Calculated properties

The (11-20) face of hexagonal RhCo (P-6m2) (7.9 Å film) was studied in GGA-PBEsol, where its mean nearest-neighbour (NN) spacing equals 2.452 Å, its slab thickness between the outermost nuclei equals 6.569 Å and its shortest interatomic distance d_min equals 2.383 Å.
A (100)-oriented film of ordered PtGe0.5Si0.5 (about 10 Å thick ({110} on the underlying tetragonal axes), with Pb for the outermost Ge) was studied in GGA-PBEsol, where its mean nearest-neighbour (NN) spacing equals 2.465 Å, its thickness excluding van der Waals radii equals 9.610 Å and its first-neighbor distance from a substitutional site to the film's host atoms equals 2.717 Å.